Computed values

formula	case	method	remark	result
gaseous Co(CO)2(PMe3)	name: dicarbonyl(trimethylphosphine)cobalt	ωB97M-V//ωB97X-D3(BJ)	not checked against measurements	adiabatic ionization energy 5.71 eV
gaseous In(Me-amd)2	name: bis(N,N'-dimethylacetamidinato)indium	ωB97M-V//ωB97X-D3(BJ)	not checked against measurements	adiabatic ionization energy 4.79 eV
gaseous P(NEtMe)2	name: bis(ethylmethylamido)phosphorus	ωB97M-V//ωB97X-D3(BJ)	not checked against measurements	adiabatic ionization energy 5.28 eV
gaseous Zr(GeH3)Cl3	name: trichloro(germyl)zirconium	r2SCAN-D4//ωB97X-D3(BJ)	not checked against measurements	ionization energy (adiabatic, cation rearranged) 8.70 eV
gaseous Fe(CO)3(PF3)	name: tricarbonyl(trifluorophosphine)iron	ωB97M-V//ωB97X-D3(BJ)	not checked against measurements; a ground state's spin is unsure	adiabatic ionization energy 7.12 eV; electron affinity (adiabatic) 2.20 eV
gaseous As(iPr)3	name: triisopropylarsine	r2SCAN-D4//ωB97X-D3(BJ)	-	adiabatic ionization energy 7.22 eV